Simulation summary

When a (001)-oriented Cu₈Sn surface (I4/mmm) (3.7 Å thick film) is calculated with WC (remark: doubtful), the WF is 4.4 eV.

When a phosphorus-on-selenium substitution (P_{Se}) (next to 1 Hf and 2 Ti) in a sheet of HfTi₂VSe₈ (substituted fraction x = 1/16) is calculated with N12 (remark: doubtful), the WF is 5.2 eV.